formula; case; method; remark; Si 2p3/2 core-electron binding energy (CEBE) from the adsorbate-free substrate's vacuum level on a scale anchored to one measured line [eV]; ΔBE(Si 2p3/2) vs. the substrate peak [eV]
Si(100)-(2×1), with one H on each dimer atom; "surface Si atom (bonded to 2 Si, and to 2 F of the adsorbate; level with the adsorbate-free surface's top heavy atom) beside reacted SF6 (split into F4S (with no bond to the surface) and 2 × F (on Si)), coverage 0.85 per nm²"; PBEsol ΔSCF on r2SCAN+rVV10 geometries; "its lab check passed, but had no case like this; other products may be lower"; 106.11; 2.12
α-cristobalite SiO2(101) with a surface Si–CH3 density of 4.9 nm⁻²; "surface Si atom (bonded to 3 O, and to N of the adsorbate; 2.1 Å below the adsorbate-free surface's top heavy atom) beside reacted Sn(NMe2)4 (split into C7H21N3Sn (with CH3 from the slab, with no bond to the surface) and C2H6N (on Si)), surface concentration Γ = 0.61 nm⁻²"; PBEsol ΔSCF on r2SCAN+rVV10 geometries; "its lab check passed, but had no case like this; other products may be lower"; 106.79; -0.42